{"compound": "NiAl (110)/MgF2 (101)", "method": "r2SCAN+rVV10 with HSE06 band edges", "n-type Schottky barrier [eV]": 3.02}
{"compound": "monolayer WSe2 on NiAl(110)", "method": "r2SCAN+rVV10 with HSE06 band edges", "remark": "this method failed a lab check: a barrier's change between two contacts, against spectra", "n-type Schottky barrier [eV]": 0.712, "p-type Schottky barrier [eV]": 1.038}
{"compound": "Nb3Au on a ZnO (10-10) substrate", "method": "r2SCAN with HSE06 band edges", "remark": "this method failed its lab check", "n-type Schottky barrier [eV]": -0.30, "p-type Schottky barrier [eV]": 2.80}
{"compound": "4H-SiC/amorphous Y0.6Dy0.4O1.5 interface", "method": "r2SCAN with hybrid band edges", "remark": "a learned potential made the glass; this method failed a lab check: barrier for electrons; 4f levels left out", "electron injection barrier [eV]": -0.122}
{"compound": "Pd (100) on orthorhombic SrZrO3 (101)", "method": "r2SCAN+rVV10 with HSE06 band edges", "remark": "this method failed a lab check: a barrier's change between two metals on one substrate", "n-type Schottky barrier [eV]": 2.60, "p-type Schottky barrier [eV]": 2.71}
{"compound": "GdSb (100) on MgSe2 (100)", "method": "r2SCAN+rVV10 with HSE06 band edges", "remark": "this method failed a lab check: a barrier's change between two metals on one substrate; 4f levels left out", "n-type Schottky barrier [eV]": 1.34, "p-type Schottky barrier [eV]": 1.33}
{"compound": "1L PtS2 in contact with PdTe2", "method": "r2SCAN+rVV10 with HSE06 band edges", "remark": "this method failed a lab check: a barrier's change between two contacts, against spectra", "n-type Schottky barrier [eV]": 0.727, "p-type Schottky barrier [eV]": 1.923}
{"compound": "Zr2Ni on ZnO(000-1)", "method": "r2SCAN with HSE06 band edges", "remark": "this method failed its lab check", "n-type Schottky barrier [eV]": -0.07, "p-type Schottky barrier [eV]": 2.57}
{"compound": "Fm-3m NiSi2(111) on Fd-3m C(111)", "method": "r2SCAN+rVV10 with HSE06 band edges", "remark": "this method failed a lab check: a barrier's change between two metals on one substrate", "n-type Schottky barrier [eV]": 4.31, "p-type Schottky barrier [eV]": 0.99}
{"compound": "1L MoTe2 in contact with In (101)", "method": "r2SCAN+rVV10 with HSE06 band edges", "remark": "this method failed a lab check: a barrier's change between two contacts, against spectra", "n-type Schottky barrier [eV]": 0.373, "p-type Schottky barrier [eV]": 1.002}
{"compound": "Na (110)/BeAl2O4 (100)", "method": "r2SCAN+rVV10 with HSE06 band edges", "n-type Schottky barrier [eV]": 4.46}
{"compound": "Sc3In on a c-BN (110) substrate", "method": "r2SCAN with HSE06 band edges", "remark": "this method failed its lab check", "n-type Schottky barrier [eV]": 3.05, "p-type Schottky barrier [eV]": 2.73}
{"compound": "amorphous Ga0.6Er0.4O1.09N0.27 on 4H-SiC", "method": "r2SCAN with hybrid band edges", "remark": "a learned potential made the glass; this method failed a lab check: barrier for electrons; 4f levels left out", "electron injection barrier [eV]": -0.617}
{"compound": "Ni3Sn4 (100) on BiNbO4 (100)", "method": "r2SCAN+rVV10 with HSE06 band edges", "remark": "this method failed a lab check: a barrier's change between two metals on one substrate", "n-type Schottky barrier [eV]": 1.24, "p-type Schottky barrier [eV]": 2.90}
{"compound": "Rh (111)/ZnTiO3 (0001)", "method": "r2SCAN+rVV10 with HSE06 band edges", "n-type Schottky barrier [eV]": 2.16}
{"compound": "Nb2Se3 on a 6H-SiC (0001) substrate", "method": "r2SCAN with HSE06 band edges", "remark": "this method failed its lab check", "n-type Schottky barrier [eV]": 0.33, "p-type Schottky barrier [eV]": 2.58}
{"compound": "Sb_N at the Pt(311)/GaN(10-10) interface", "system": "2.02×10¹⁴ atoms/cm²", "method": "r2SCAN meta-GGA", "remark": "a nearly equal site gives another shift; a lone dopant may differ; an idealized interface; this method failed its lab check on Si and Ge", "electron SBH [eV]": 0.54, "Schottky barrier height to p-type material, φBp [eV]": 1.82}
{"compound": "Ru on an AlAs (110) substrate", "method": "r2SCAN with HSE06 band edges", "remark": "this method failed a lab check: a barrier's change between two contacts on one III–V crystal; this method failed a lab check: a barrier's change between two nitrides or other such compounds on Si or Ge", "n-type Schottky barrier [eV]": 0.56, "p-type Schottky barrier [eV]": 1.43}
{"compound": "NbNi3 on c-BN(110)", "method": "r2SCAN with HSE06 band edges", "remark": "this method failed its lab check", "n-type Schottky barrier [eV]": 2.93, "p-type Schottky barrier [eV]": 2.85}
{"compound": "ZrSi2 (001) on TiO2 (112) [I4_1/amd]", "method": "r2SCAN+rVV10 with HSE06 band edges", "remark": "this method failed a lab check: a barrier's change between two metals on one substrate", "n-type Schottky barrier [eV]": 0.14, "p-type Schottky barrier [eV]": 3.45}
{"compound": "Pd (001)/SrF2 (111)", "method": "r2SCAN+rVV10 with HSE06 band edges", "n-type Schottky barrier [eV]": 4.11}
{"compound": "Ta(110) on Ta3N5(011) (pseudobrookite structure)", "method": "r2SCAN+rVV10 with HSE06 band edges", "n-type Schottky barrier [eV]": 0.24}
{"compound": "Cr3Ge on a 3C-SiC (001) substrate", "method": "r2SCAN with HSE06 band edges", "remark": "this method failed its lab check", "n-type Schottky barrier [eV]": 0.07, "p-type Schottky barrier [eV]": 2.15}
{"compound": "Ti on an AlAs (110) substrate", "method": "r2SCAN with HSE06 band edges", "remark": "this method failed a lab check: a barrier's change between two contacts on one III–V crystal; this method failed a lab check: a barrier's change between two nitrides or other such compounds on Si or Ge", "n-type Schottky barrier [eV]": 0.66, "p-type Schottky barrier [eV]": 1.34}